Computed values

According to PBEsol, a Zr substitutional on Sn (Zr_Sn) in rock-salt tin(II) telluride (1 out of 16) (remark: doubtful: the moment doesn't fit the electron count, so bands are partly filled on this k-mesh) has a M_tot per cell of 0.550 μB and a maximum site-projected spin moment of 0.301 μB.
At the r2SCAN level, neutral interstitial Hg (Hg_i) in Rb5Hg19 in I4/m, tetragonal (24-atom simulation cell) shows a greatest distance moved by any host atom of 0.916 Å.